crystal	space group	system	functional	remark	result
fluorinated anatase TiO2(101) carrying 10.3 F/nm²	-	top Ti atom (originally bonded to 4 O and 2 F) carrying 1 H (the surface has 1 F fewer), cell area 1.16 nm²	r2SCAN+rVV10	a state may be metastable	Bader charge of the Ti atom 2.35 e; outward displacement of the Ti atom -0.08 Å; length of the Ti atom's shortest bond to the surface 1.94 Å; number of the Ti atom's remaining bonds to the surface 4
rhombohedral Bi2Se3	R-3m, No. 166	titanium at an interstitial site	r2SCAN+rVV10	-	Bader charge of the Ti atom (defect charge +4) 1.75 e; Bader charge of the Ti atom (defect charge +3) 1.61 e; Bader charge of the Ti atom (defect charge +2) 1.45 e
cubic Dy2O3	-	titanium at an interstitial site	r2SCAN	-	Bader charge of the Ti atom (defect charge +4) 2.13 e; Bader charge of the Ti atom (defect charge +3) 1.90 e; Bader charge of the Ti atom (defect charge +2) 1.55 e; Bader charge of the Ti atom (defect charge +1) 1.11 e; Bader charge of the Ti atom (defect charge 0) 0.99 e